Al₂Au₂LaZn (space group #164) by HSE => computed E_g 0.00 eV